DFT results

- GaAlO₃ (100) surface (Pmn2₁), 6.1 Å thin film: PBE+D3(BJ) (remark: doubtful: the cells may differ in a second way, such as a distortion that only some of them made, so their differences needn't come from the stated change) E_vac − E_VBM 7.0 eV
- HfO₂ (hafnium oxide), (100) surface slab, t ≈ 9 Å, outermost Hf atoms replaced with Sn: PBEsol E_vac − E_VBM 5.4 eV
- WMo₂S₆ (Cm), two-dimensional (2D) nanosheet, 1-layer: PBE+D3(BJ) E_vac − E_VBM 5.8 eV
- rock salt rubidium fluoride (001) surface (Fm-3m), 11.5 Å thin film: HSE06 E_vac − E_VBM 7.1 eV
- SiGeO4 (Cmmm), (010) surface, 15.5 Å film: PBE E_vac − E_VBM 7.7 eV
- Na₂Mg₂SbAs (110) surface (Pmma), 9.0 Å thin film: r2SCAN E_vac − E_VBM 4.2 eV
- In3PAsSb (Cm), (010) surface, 4.4 Å film: PBEsol E_vac − E_VBM 5.1 eV
- stishovite (SiO2) (P42/mnm), (110) surface, 9.0 Å film: HSE06@PBE E_vac − E_VBM 9.1 eV; vs measured: SiO2 (amorphous): ionisation energy = 9.4 eV
- ordered InSe₀.₅S₀.₅ (P3m1), two-dimensional (2D) nanosheet, 1-layer: HSE06 (remark: doubtful) E_vac − E_VBM 6.8 eV
- LiSbO₂ (P4mm), two-dimensional (2D) nanosheet, N = 3 layers: LDA (remark: doubtful) E_vac − E_VBM 4.5 eV
- BiVC₂ (P6₃mc), two-dimensional (2D) nanosheet, 1-layer: LDA (remark: doubtful) E_vac − E_VBM 6.3 eV
- 3C-silicon carbide (110) surface (F-43m), film thickness: 9.2 Å, termination: H: WC E_vac − E_VBM 5.1 eV
- TlGaAlP3 (Imm2), (010) surface, 8.0 Å film: LDA E_vac − E_VBM 5.3 eV
- Ga2PAs (P3m1), (11-20) surface, 3.9 Å film: PBE E_vac − E_VBM 5.7 eV
- InAlAsSb (11-20) surface (R3m), 8.7 Å thin film: HSEsol E_vac − E_VBM 5.4 eV
- zinc blende Si₀.₅Ge₀.₅ (110) surface, film thickness: 11.7 Å, termination: H: PBEsol E_vac − E_VBM 4.5 eV
- ordered In₀.₅Ga₀.₅Sb (11-20) surface (P3m1), 6.8 Å thin film: LDA E_vac − E_VBM 5.0 eV
- ordered MoSe₁.₅Te₀.₅, two-dimensional (2D) nanosheet: HSE06@PBE (remark: doubtful) E_vac − E_VBM 5.1 eV
- ScSnSbTe4 (R3m), sheet, 1 layer: vdW-DF2 (remark: doubtful) E_vac − E_VBM 4.6 eV
- InGaAsSb (11-20) surface (R3m), 6.6 Å thin film: LDA E_vac − E_VBM 4.9 eV
- MgSnAs₂, (11-20) surface slab, ≈9-Å-thick layer with the outermost As substituted by Bi, indices in the ordered crystal's lattice basis: HSE06 E_vac − E_VBM 5.1 eV
- Na₄SnS₄ (sodium tetrathiostannate) (P-42₁c), (001) surface, 13.9 Å thin film: r2SCAN E_vac − E_VBM 6.2 eV
- ZnGePAs (11-20) surface (R3m), 4.0 Å thin film: WC E_vac − E_VBM 5.5 eV
- theta-Al2O3 (C2/m), (100) surface, 17.4 Å film: MS2 E_vac − E_VBM 7.0 eV